Simulation summary

## Lu₇AgGe₄O₂₀ [No. 14]
r2SCAN meta-GGA results
heat of formation: -2.81 eV atom⁻¹

## Cs₂Y₂S₃ [No. 166]
r2SCAN+rVV10 results
energy barrier for interlayer sliding: 0.11 meV/Å²
interlayer sliding barrier (at the harder gap if there are two): 0.11 meV/Å²

## MgGaCrO₄(121) surface [No. 74]
r2SCAN meta-GGA results
remark: may be polar
surface energy γ: 1.82 J m⁻²

## LaTh₂ON₃(001) surface [No. 62]
r2SCAN+rVV10 results
ionization potential (semilocal DFT): 2.90 eV
semilocal electron affinity χ = E_vac − EC: 1.63 eV